DFT results

[DFT (LDA)] MgLi2SiSe4 [Pmn21] (remark: doubtful: it includes the strain energy of another functional's geometry): formation energy per atom = -1.0 eV/atom
[MS2] AlCo2W [P4/mmm] (remark: doubtful: it includes the strain energy of another functional's geometry): formation energy per atom = -0.3 eV/atom
[DFT-PBEsol] AsKZn [P63/mmc]: formation energy per atom = -0.4 eV/atom
[r2SCAN+D3(BJ)] AsCa2LiO [P4/mmm]: formation energy per atom = -2.0 eV/atom